Within DFT (PBEsol), MoAs2 (C2/m) (+2% (010) biaxial strain) is found to have a density of states N(E) averaged over approximately EF ± 0.2 eV of 0.389 states/eV per atom, a strain energy of 13.77 meV/atom and an average in-plane stress (σxx + σyy)/2 (tensile > 0) of 6.366 GPa.

Within DFT (PBEsol), TiV4Mo (F-43m) (remark: doubtful: the average over energy may be far from the value at the Fermi level itself, and can even change the other way) is found to have a density of states N(E) averaged over approximately EF ± 0.2 eV of 1.610 states/eV per atom.